Compound; Functional; Shortest Ta-Ta contact [Å]
Σ25 (534)[11-2] symmetric tilt grain boundary in bcc Ta; r2SCAN; 2.56